one Rh atom on free-standing monolayer 1T-PtS2 with one S vacancy in the upper face (where it lands from above, in a periodic sheet of 47 atoms) was studied in HSE06+rVV10 on r2SCAN+rVV10 geometries, where its energy of the highest occupied state referenced to the atom-side vacuum level equals -6.70 eV and its E_LUMO vs. vacuum level on the side with the atom equals -4.60 eV.

Within hybrid DFT (HSE06), an Al atom (bonded to 5 O at 1.77 to 1.95 Å; 4.9 Å into the amorphous Al2O3 from the interface) in a stack of interface model of orthorhombic Hf0.5Zr0.5O2(100) on a-Al2O3 (remark: one small model of the interface; the alloy is an ordered stand-in) is found to have a ground-state IAO charge of Al of 1.31 e.

Within optB88-vdW//r2SCAN+rVV10, HfI4 adsorbed on a full inhibitor layer of butylphosphonic acid (bound by BuPO3H2 → PC4H10O3* + ½ H2; 5.7 per nm²), less one molecule per cell, on clean (0001) surface of ruthenium (lateral cell area: 1.57 nm²) (remark: not checked against measurements; the reference layer relaxed to a lower form) is found to have an E_ads of the molecule (negative = bound) of -0.67 eV.

the reaction Co(tmeda)* → Co(CH3N(CH3)CH2CHN(CH3)CH3)* + H* on Co(0001) (tmeda: tetramethylethylenediamine) was studied in harmonic transition-state theory on r2SCAN+rVV10//rev-vdW-DF2 (remark: the same calculation in rev-vdW-DF2 missed its lab check on barriers; the barrier may be too low, as DFT didn't follow the whole path), where its base-10 logarithm of the forward reaction rate constant in s⁻¹ at 200 °C equals -1.5, its base-10 logarithm of the forward reaction rate constant in s⁻¹ at 300 °C equals 1.1, its base-10 logarithm of the forward reaction rate constant in s⁻¹ at 400 °C equals 3.0 and its log10 of the reverse reaction rate per site in s⁻¹ at unit coverages and 300 °C equals 5.2.

Within PBEsol ΔSCF on HSE06 geometries, an N atom (bonded to 4 Si at 1.82 to 1.89 Å; 4.4 Å from the defect's centre; 1.7 Å into the amorphous Si3N4 from the interface) at an O vacancy (charge +2; 1.4 Å into the amorphous SiO2 from the interface) in a stack of SiO2 over Si3N4 (remark: atoms' shifts narrowly missed their lab check; one small model of the interface) is found to have a N 1s BE shift (reference: mean peak position inside the amorphous Si3N4, defect absent) of 2.36 eV, a N 1s initial-state shift with respect to the average binding energy in the interior of the amorphous Si3N4 without the defect of 2.25 eV and a core-hole screening part of the nitrogen 1s XPS peak shift from the mean position inside the defect-free amorphous Si3N4 layer of 0.11 eV.

An O atom (bonded to 2 Si at 1.60 to 1.63 Å with an angle of 156°; 2.5 Å from the defect's centre; 4.5 Å into the amorphous SiO2 from the electrode's outer plane) at F on O's site (2.1 Å into the amorphous SiO2 from the electrode's outer plane) in a stack of a-HfO2/a-SiO2 MIM structure (TiN(001) electrodes, added O dose of 1.7 × 10¹⁴ atoms/cm²) was studied in DFT (r2SCAN) (remark: one small model of the interface), where its Bader partial charge q of oxygen (ground state) equals -1.68 e and its core-hole-induced increase in on-site electron occupation for bands within about 1 eV of EF equals 0.00.

Within r2SCAN+rVV10//rev-vdW-DF2, ScI2 adsorbed on Sc/Si-terminated ScSi(010) (axes c < a < b) (remark: the same calculation in rev-vdW-DF2 missed its lab check) is found to have an E_f [reference phases: Sc(s), HI(g), H2(g)] of -5.54 eV.

the gas-phase reaction AlMeCl2 + HF → AlMeFCl + HCl was studied in PBE0-D3(BJ), where its magnitude of the imaginary vibrational frequency at the first-order saddle point equals 526 cm^-1, its d(F-H) of the breaking bond in the transition state equals 1.259 Å, its d(Al-Cl) of the breaking bond in the transition state equals 2.367 Å, its Cl-H distance of the forming bond at the TS equals 1.478 Å and its Al-F distance of the forming bond at the TS equals 1.789 Å.

Within r2SCAN + Landauer transport, Si at the Σ3 (112)[1-10] CTB in BCC Mo (occupying Mo lattice sites, 2.74 solutes per nm²) (remark: this method missed its lab check on pure metals' clean boundaries; may not be converged) is found to have a ΔRA relative to the clean boundary of 0.286 fΩ m², a specific resistance of 0.947 fΩ m², a R̄ of 53.2 % and a ballistic Landauer conductance per unit area of 0.5615 ×10¹⁵ S/m².

Within DFT (LDA), Ba-doped anatase TiO2 with 1 Ba substituting for Ti and 1 oxygen vacancy per 12 formula units (relaxed to zero stress, lowest-energy configuration sampled, SG P1, axes as in ideal anatase, a ≤ b) (remark: the same calculation in r2SCAN+rVV10 missed its lab check; the anatase cell is partly reconstructed; the cell is polar, so this may be a frozen ferroelectric's response) is found to have a soft-mode frequency along the a axis of 228 cm^-1, a b-axis soft-mode frequency of 46 cm^-1, a polar soft-mode frequency ωSM along c of 251 cm^-1, a proportion of the ionic dielectric response along a arising from the soft phonon of 0.12, a ratio of the soft-mode dielectric strength to the ionic permittivity along b of 0.14 and a fraction of the c-axis ionic permittivity due to the soft mode of 0.15.

cation-codoped polar orthorhombic HfO2 containing Lu (12.5% of cation sites) and Ta (12.5% of cation sites) (zero stress, single Hf24Lu4Ta4O64 SQS, lowest-energy unconstrained switching path found, 32 f.u. reversed) was studied in r2SCAN+rVV10, where its average volume per cation in the transition-state structure equals 33.02 Å3 and its computed E_gap (at the transition state) equals 4.0 eV.

Within r2SCAN+rVV10, pseudomorphic Au on bare MgO(100) (3 monolayers) is found to have an E_vac − EF of 5.09 eV, a minimum interatomic distance between the first monolayer and substrate O of 2.60 Å, a Bader partial charge per atom in the first layer of -0.12 e, a surface-layer spin moment per atom, magnitude, from Hirshfeld analysis of 0.00 μ_B and a top-layer d-band center, εd − EF of -3.49 eV.

Within HSE06 on r2SCAN geometries, an O atom (bonded to 2 In and 3 Zn at 2.11 to 2.25 Å) in In-Zn-O in the amorphous phase (In:Zn at. ratio 1:2) (quenched sample no. 1, free of defects) (remark: such values missed their lab check; a learned potential made the glass) is found to have a ¹⁷O quadrupole coupling constant (C_Q) of 2.61 MHz.

Al on Hf's site in a stack of monoclinic HfO2(001) between TaN(001) electrodes (3.2 Å from the electrode's outer plane at interface 1, in the monoclinic HfO2, at a site bonded to 1 N + 6 O, 7.5×10¹³ per cm²) was studied in DFT-PBEsol (remark: one site in one model; the defect moves or rebonds away from this site; includes another atom's leaving its site), where its Bader charge transfer from defect to electrode, in electrons gained by the electrode equals -0.51 and its Bader partial charge of Al equals 1.75 e.

A C atom (bonded to H and 3 F) of intact adsorbed CHF3 on amorphous Al2O3 with 7.2 F per nm² (coverage 0.90 per nm²) was studied in r2SCAN ΔSCF on r2SCAN+rVV10 geometries (remark: its lab check passed, but had no case like this; one small patch, and a learned potential made the glass; the surface is metastable, as it has a lower form; less sure, as electrons probably drifted into a level that the hole pulls down), where its C 1s core-electron binding energy (CEBE) from the adsorbate-free substrate's vacuum level on a scale anchored to one measured line equals 299.30 eV.

The vacancy–N complex (V_As–N_As) in gallium monoarsenide (ground-state structure at each charge state q) was studied in hybrid DFT (HSE06), where its (3+/1+) charge transition level above the VBM equals 0.12 eV.